First-principles data

HSE06@PBE predicts that an ultrathin sheet of CdSeMoO₆ (isotropic in-plane strain of -1.5%) has a VBM depth below vacuum of 9.62 eV.

PBE+D3(BJ) predicts that AlGaPAs (Pmc21) (at 1 GPa) has a calculated minimum direct energy gap of 1.368 eV.